DFT results

| crystal | space group | system | theory | remark | result |
|---|---|---|---|---|---|
| trigonal Cd4Hg2STe5 | No. 156 | neutral vacancy on the Cd sublattice (site 4 of 4), 36-atom cell | DFT-PBE | doubtful | M_tot per cell 0.211 Bohr magnetons; maximum spin magnetic moment on a single atom 0.026 Bohr magnetons |
| cubic ordered InAs0.25P0.75 | No. 215 | neutral antisite In on the As sublattice, 32-atom cell | PBEsol+D3 | doubtful: the moment doesn't fit the electron count, so bands are partly filled on this k-mesh | M_tot per cell 0.886 Bohr magnetons; maximum spin magnetic moment on a single atom 0.080 Bohr magnetons |
| tetragonal Ag2CdO4 | No. 141 | neutral vacancy on the Ag sublattice, 28-atom cell | SCAN | doubtful | M_tot per cell 3 Bohr magnetons |
| Ga3Al5N8 | P3m1 | C substituting for N (site 6 of 8), 4.17% C | DFT-PBEsol | - | M_tot per cell 1 Bohr magnetons; maximum spin magnetic moment on a single atom 0.265 Bohr magnetons |